[DFT (r2SCAN)] polar orthorhombic (Pca21) ZrO2 with N on 3.12% of the anion sites and Cl on 3.12% of the anion sites, fully relaxed Zr32O60N2Cl2 supercell: average clamped static dielectric constant = 26.8, εaa(0) at fixed strain, a being the long axis = 22.9, strain-clamped static dielectric constant εbb = 28.1, static relative permittivity εr along the polar c-axis at constant strain = 29.4
[hybrid DFT (HSE06)] monoclinic (P21/c) HfO2 with Ag on 6.25% of the cation sites and compensating vacancies on 4.69% of the O sites, stress-free, one quasi-random Hf30Ag2O61 cell: average clamped static dielectric constant = 16.5, ε_min^S (static, smallest principal value) = 14.5, intermediate principal component of the static permittivity tensor (clamped) = 17.2, highest principal static relative permittivity at constant strain = 17.8
[r2SCAN+rVV10 with PBEsol's Born charges and ε∞] Ruddlesden-Popper phase Sr4Ti3O10 with 2 Hf substituted for Ti in a cell of 2 formula units, minimum-energy arrangement found, unstressed, SG P21/c, Ruddlesden-Popper parent axes a ≤ b, single domain, T = 0 K, fixed strain (remark: this method missed its lab check; the Ruddlesden-Popper cell can't hold tilts that may lower it; a very soft mode makes the permittivity uncertain along one axis; functionals disagree over twofold along one direction; its symmetry isn't settled): avg. static dielectric constant κ = 396, static dielectric constant along a = 580, static dielectric constant along b = 580, static dielectric tensor component εcc = 26.1
[DFT-PBEsol] Tb-doped tetragonal (P42/nmc) Hf0.5Zr0.5O2 with Tb on 18.8% of cation sites and compensating vacancies on 4.69% of O sites, zero pressure, one Hf13Zr13Tb6O61 SQS (remark: the same calculation in r2SCAN+rVV10 missed its lab check; the tetragonal cell is distorted, and is tetragonal only on average; nearer to cubic than to tetragonal): average clamped static dielectric constant = 31.1, ε_min^S (static, smallest principal value) = 28.0, intermediate principal component of the static permittivity tensor (clamped) = 28.9, highest principal static relative permittivity at constant strain = 36.2